Calculated properties

Crystal & Space group & System & Theory & Remark & Result \\
\hline
amorphous In-Ga oxide (In:Ga = 3:1) & - & In atom (neighbours O at 2.02, 2.03, 2.04 and 2.06 Å; nearest metal Ga at 3.42 Å; 2.32 Å from the defect) at an O vacancy (charge +1; the missing O was bonded to 2 In and 1 Ga; nearest metals Ga at 2.0 Å, In at 2.3 Å, In at 2.4 Å, Ga at 2.9 Å and In at 3.5 Å) & LAK on r2SCAN geometries & not checked against measurements; a learned potential made the glass; it may ionize in a larger cell; the isotropic part lacks core polarization; this form is never the stable one in HSE06 & A_iso(¹¹⁵In) 153 MHz; ¹¹⁵In hyperfine coupling tensor principal component (smallest in magnitude) 145 MHz; intermediate-magnitude principal value of the ¹¹⁵In hyperfine tensor 146 MHz; ¹¹⁵In hyperfine coupling tensor principal component (largest in magnitude) 168 MHz \\
amorphous phase of In-Ga-Zn-O with 2:3:1 cation stoichiometry & - & O atom (bonded to 1 In and 2 Ga; 3.67 Å from the defect) at interstitial H (charge -1; as a hydroxyl; nearest metals Ga at 2.3 Å, Ga at 2.4 Å, Ga at 2.5 Å, In at 2.5 Å and In at 2.8 Å) & LAK on r2SCAN geometries & such values missed their lab check; a learned potential made the glass; it may ionize in a larger cell; metals trap two of the electrons, and in HSE06 such forms are almost never as stable as charge +1 & electric quadrupole coupling constant C_Q of the O-17 nucleus 5.08 MHz \\
gas-phase reaction B(nBu)Cl2 → BCl2 + nBu & - & - & PBE0-D3(BJ) & not checked against measurements & reaction enthalpy for bond cleavage at 298 K 417.4 kJ/mol; entropy of reaction, ΔS_rxn (T = 298 K, P = 1 bar) 191 J/(mol K) \\
wurtzite AlN & - & substitutional Er on the Al site, direction-averaged value for charge-neutral defects & PBEsol (partly with r2SCAN force constants) + T-matrix and Boltzmann transport & the same calculation in r2SCAN missed its lab check & 300 K lattice thermal conductivity at a defect density of 1E17 cm-3 309 W/(m·K); lattice component of the thermal conductivity at 300 K with 1 × 10¹⁸ defects per cm³ 288 W/(m·K); lattice heat conductivity for 1 × 10¹⁹ defects per cubic centimeter at 300 K 224 W/(m·K); κL at 300 K with 1 × 10²⁰ defects/cm³ 106 W/(m·K); lattice thermal conductivity (LTC) with 1 × 10^21 defects/cm^3 at T = 300 K 27.6 W/(m·K) \\
the reaction MoH2Cp2* → MoH2(Cp)* + (Cp)* on Si-terminated tetragonal MoSi2(112) & - & - & rev-vdW-DF2 & this method missed its lab check; DFT didn't follow the whole path & activation energy (Ea) relative to the adsorbed reactant state 1.19 eV; TS energy vs. gas-phase reactant -0.15 eV \\
trigonal Nb2N & P-31m & Al diffusion via vacancies, substitutional on the Nb site, paired with V_Nb & PBEsol on r2SCAN geometries & not checked against measurements; activation energies built on it missed their lab check & activation energy for migration within the (001) plane 3.07 eV; upper bound on the migration barrier for three-dimensional diffusion 3.44 eV; maximum saddle-point energy of the dopant-moving jumps, with the lowest dopant–vacancy pair as zero 1.34 eV \\
HfF4(100) & - & ligand transfer F* + GeCl4 → Cl* + GeFCl3, which hands Cl to a top Hf atom (originally bonded to 6 F), 1.52 nm² cell & r2SCAN+rVV10 & not checked against measurements & energy of adsorption before the reaction step (negative if bound) -0.64 eV; ΔE_rxn (separated reactants → separated products) 0.31 eV; energy of the adsorbed products relative to the separated reactants, before desorption -0.41 eV; product desorption energy 0.72 eV \\
gas-phase dissociation Ir(SiH3)(CO)⁺ (rearranged) → Ir(CO)⁺ + SiH3 & - & - & ωB97M-V//ωB97X-D3(BJ) & not checked against measurements; unsure, as CCSD(T) disagrees; includes a large, rough spin-orbit shift & D(0 K) 3.78 eV \\
W self-diffusion along the Σ7 (321)[-111] symmetric tilt grain boundary in bcc W & - & - & RPBE & the same calculation in r2SCAN missed its lab check & tungsten vacancy migration barrier in the [-111] direction 1.52 eV; tungsten vacancy migration barrier in the [1-45] direction 1.63 eV; W self-interstitial migration energy along [-111] 0.66 eV; W self-interstitial migration energy along [1-45] 3.42 eV \\
alpha-quartz SiO2 & - & substitutional Zr on the Si site & r2SCAN with HSE06 band edges & a further charge may be stable & highest stable charge state 1 e \\
ζ-Nb2O5 & - & substitutional Cl on the O site, 8f Wyckoff site, 2 Nb neighbours, mean distance 1.94 Å & HSE & this method missed its lab check on levels & zero-phonon line energy E_ZPL for capture of a hole by the defect with charge 0 3.61 eV; relaxation energy E_rel (hole capture, initial charge 0) 0.78 eV; average phonon energy for hole capture in charge state 0 84 meV; Huang–Rhys factor (lower bound) for hole capture in the 0 charge state 9.3; classical barrier for nonradiative hole capture in charge state 0 2.56 eV; PL peak position for radiative hole capture by the 0 charge state 2.83 eV \\
glassy MgSiO3 & - & reaction Si-O + HF → Si-F + H-O of one molecule with one Si-O bond, for cleavage of one typical Si–O bond of length 1.61 Å, Si center bound to 4 O, departing O bound to 2 Si and 1 Mg, angles at O of 126° and 130° to the bond & r2SCAN+rVV10 & barely checked against measurements; a learned potential made the glass; other bonds change too; probably about 0.2 eV too low, to judge by coupled cluster on molecules; the search is unsure in glasses with a metal; the attacked bond doesn't fully break; a higher saddle may lie on the way & energy of the activated complex relative to the free gas and the bare glass 1.22 eV \\
β-Si3N4 & P63/m & C on Si's site next to Mg on Si's site, charge -2, C1 symmetry, atom: the defect's C, with 3 N as neighbours & r²SCAN & further local modes may be missing & maximum eigenvalue of the atom's 3×3 on-site Hessian block (all other atoms frozen) 61.9 eV/Å²; middle eigenvalue of the on-site force-constant matrix with all other atoms held fixed 44.9 eV/Å²; minimum principal value of the onsite force-constant tensor Φii (all other atoms clamped) 15.0 eV/Å² \\
polar orthorhombic (Pca21) HfO2 with Ca on 6.25% of the cation sites and Mo on 6.25% of the cation sites & - & zero stress, single Hf28Ca2Mo2O64 SQS, single domain, axis 1 ∥ long axis, axis 3 ∥ P (fluorite reference) & r2SCAN+rVV10 & not checked against measurements & elastic stiffness C44 89 GPa; elastic stiffness C55 86 GPa; elastic stiffness C66 125 GPa \\
cubic SrTiO3 & - & interstitial B atom & r²SCAN & - & nearest-neighbour B–O distance, charge state +3 1.37 Å \\
alpha-Al2O3 & R-3c & K on Al's site, charge -2, K relaxed off the site & r²SCAN & - & K displacement from the ideal lattice site 0.51 Å \\